| formula | case | method | remark | result |
|---|---|---|---|---|
| 10-cation-layer rutile (P42/mnm) TiO2(001) slab in vacuum | 2×2 cell, with 8 HF taken up on each face per 84 Å² cell | r2SCAN+rVV10 | not checked against measurements; sensitive to the arrangement of H; the k-mesh can miss a band edge | electron affinity (from the bulk band edge, face with the higher vacuum level) 5.46 eV; electron affinity (from the bulk band edge, face with the lower vacuum level) 5.44 eV |
| 6-cation-layer rutile (P42/mnm) TiO2(110) slab in vacuum | 2×1 cell, bare, doped with 1 Al for Ti and 1 interstitial H per 38 Å² cell, dopants in the outermost cation layer | one-shot HSE06 on r2SCAN+rVV10 orbitals and geometries | not checked against measurements; one-shot gaps come out too wide in this compound; the k-mesh can miss a band edge | electron affinity (face near the dopants) 3.48 eV; electron affinity (far face) 4.36 eV; calculated band gap (counting any surface states) 3.92 eV |
| substrate-free Hf0.5Zr0.5O2 film 5 cation layers thick, cut parallel to the (101) plane of the tetragonal P42/nmc crystal | indexed on a 3.6 × 3.6 × 5.2 Å cell, Hf and Zr in alternate planes, with 3 H2O taken up on each face per 45 Å² cell | r2SCAN+rVV10 | not checked against measurements; it may have no barrier to the lower form; sensitive to the arrangement of H; only metastable; the k-mesh can miss a band edge | electron affinity (from the bulk band edge, face with the lower vacuum level) 1.62 eV |
| a free-standing (210) film of 12 cation layers cut from antipolar orthorhombic (Pbca) ZrO2 | indexed on a 10.1 × 5.3 × 5.1 Å cell, bare | one-shot HSE06 on r2SCAN+rVV10 orbitals and geometries | not checked against measurements; the k-mesh can miss a band edge | electron affinity (from the bulk band edge, mean of both faces) 1.44 eV |